Task: estimate the r2SCAN+U result for RbCr(SO4)2 in P-3.
Answer: computed bandgap 3.44 eV

Task: estimate the HSE06 + spin-orbit coupling result for AgAuTeSe3 in P21/m.
Answer: S (undoped, 300 K) 2 μV/K, S (undoped, 600 K) 10 μV/K and S (undoped, 900 K) 4 μV/K

Q: What does DFT (r2SCAN) give for BaMgP2O7 in P21/c?
A: The 1D u_rms(Ba) at 298 K is 0.093 Å, the 1D u_rms(Mg) at 298 K is 0.086 Å, the 1D u_rms(P) at 298 K is 0.075 Å and the 1D u_rms(O) at 298 K is 0.104 Å.

Q: What does r2SCAN+rVV10 give for Ba2H2Se in P-3m1 (at 300 K)?
A: The lattice contribution to the thermal conductivity is 8.5 W/(m K), the k_L (no isotope scattering) is 8.6 W/(m K), the lattice thermal conductivity κ_L for 100 nm grains is 5.1 W/(m K), the phonon thermal diffusivity is 7.2 mm²/s, the isochoric volumetric heat capacity is 1.18 MJ/(m³ K) and the anharmonic phonon line width in % of frequency (heat-capacity-weighted average) is 2.2.